DFT results

formula & symmetry & theory & remark & result \\
\hline
CsNiAs$_{2}$Te$_{7}$ & C2 & MACE-MPA-0 (machine-learned potential) & doubtful: it relaxed to a cell whose proportions differ from the given one's by over 8% & bulk modulus K 14 GPa \\
1T-SnSSe & - & PET-OMat-S+D3(BJ) (machine-learned potential) & - & C$_{44}$ 9.20 GPa \\